Calculated properties

GGA-PBEsol run on Co [P6_3/mmc, hexagonal], (0001)[1-100] shear test under a steady hydrostatic tensile preload of 2 GPa, otherwise free to deform, stress and strain zeroed after preloading finished: ΔH_strain at 1.4% shear strain = 0.7 meV atom⁻¹, ΔH_strain at 3.5% shear strain = 4.3 meV atom⁻¹, ΔH_strain at 7% shear strain = 16.7 meV atom⁻¹, ΔH_strain at 8.8% shear strain = 25.0 meV atom⁻¹, ΔH_strain at 9.3% shear strain = 27.8 meV atom⁻¹, ΔH_strain at 10.5% shear strain = 33.8 meV atom⁻¹